Simulation summary

Compound, Case, Method, Remark, Result
Si–Co–Si-terminated CoSi2(111) dosed from the pristine state to 16.4 adsorbed Cl per nm², 1.10 nm^2 surface supercell, r²SCAN+rVV10, "a rebuilt layer, which a real surface needn't reach; r2SCAN+rVV10's magnetism here may be an artefact", "N_broken (back bonds, per cell) 13"
amorphous Ga2O3, "Ga atom (neighbours O at 1.84, 1.89, 1.91, 1.94 and 2.12 Å; nearest metal Ga at 2.84 Å; 1.95 Å from the defect) at an O vacancy (charge +2; the missing O was bonded to 3 Ga; nearest metals Ga at 1.9 Å, Ga at 1.9 Å, Ga at 2.0 Å, Ga at 3.1 Å and Ga at 3.2 Å)", LAK ΔSCF on r²SCAN geometries, "not checked against measurements; a learned potential made the glass; without the cell's charged background, about 0.2 eV higher per unit of positive charge", Ga 2p core-level binding energy shift relative to the Ga average in the defect-free film 0.38 eV